DFT results

orthorhombic PrC6N9 (Cmcm) by DFT (r2SCAN) → enthalpy of formation -0.03 eV/atom
rhombohedral BaCa2Zn2Ga2 (R-3m) by DFT (r2SCAN) → enthalpy of formation -0.41 eV/atom
RhPd3In4 (P4/mmm) by DFT (r2SCAN) → enthalpy of formation -0.55 eV/atom
Hg2AsP2Cl (C2/c) by DFT (r2SCAN) → enthalpy of formation -0.26 eV/atom